First-principles data

Q: What does r2SCAN+rVV10 give for a free-standing (001) slab of polar orthorhombic (Pca21) HfO2 with 6 cation layers (polar axis c, with 1 × (O replaced by 2 F) on each face per 26 Å² cell, faces named by its polarization as cut) (remark: not checked against measurements; the film left that phase as it relaxed, and what it became depends on the search)?
A: The effective coordination number in cation layer 1 (counted from the polarization's positive face) is 6.1, the effective coordination number in cation layer 2 (counted from the polarization's positive face) is 6.7, the effective coordination number in cation layer 3 (counted from the polarization's positive face) is 6.7, the effective coordination number in cation layer 4 (counted from the polarization's positive face) is 6.7, the effective coordination number in cation layer 5 (counted from the polarization's positive face) is 6.6 and the effective coordination number in cation layer 6 (counted from the polarization's positive face) is 6.1.

Task: estimate the DFT (r2SCAN) result for the Σ7 (0001) twist grain boundary in hcp Zr (remark: r2SCAN puts another bulk phase lower).
Answer: radius of the largest interstitial hole, to the nearest nucleus 2.30 Å

Q: What does transition-state theory with Eckart tunneling on ωB97M-V//ωB97X-D3(BJ) give for the gas-phase reaction between TiI4 and CH3 yielding TiI3 and CH3I by abstraction (remark: not checked against measurements)?
A: The log10 of the reaction probability per collision (100 °C, high-pressure limit) is -7.1, the log10 of the reaction probability per collision (200 °C, high-pressure limit) is -6.4, the log10 of the reaction probability per collision (300 °C, high-pressure limit) is -5.9 and the log10 of the reaction probability per collision (400 °C, high-pressure limit) is -5.5.

Q: What does DFT (r2SCAN) give for an interstitial N atom in a stack of amorphous HfO2 between two W(110) electrodes, with 6.2 excess O atoms per nm² (1.3 Å from the electrode's outer plane at interface 1, 8.8×10¹³ per cm²) (remark: one site in one model; includes a wider rearrangement of the stack; not checked against measurements)?
A: The formation energy at the electrode's Fermi level (against N2 molecules) is -1.79 eV.